Calculated properties

As measured, LaC2 (Fm-3m) has a density of 5 g/cm³ (β, cubic, X-ray) and a = 6 Å (β, cubic, high-temperature phase, above 1750 C). When LaC2 (space group Fm-3m, cubic) is calculated with r2SCAN, the density ρ is 5.025 g cm⁻³, the average nearest-neighbor distance is 2.595 Å, the cell parameter a is 5.994 Å and the average distance from the C site to its 4 nearest neighbors is 2.595 Å.
We ran HSE06+D3 on C7H8O2Te (space group P-1, triclinic) (+0.75% [010] uniaxial strain) and found that its calculated min. direct gap is 3.026 eV, its E_strain is -0.054 meV atom⁻¹ and its axial stress under uniaxial loading (tensile positive) is 0.194 GPa.
We ran PBEsol on TiVN2 (space group R-3m, rhombohedral) (+2.4% [11-20] uniaxial strain) and found that its volume is 9 A^3/atom.
We ran LDA on SrLa2SnO6 (space group R-3, rhombohedral) and found that its formation energy from the elements is -3.2 eV per atom.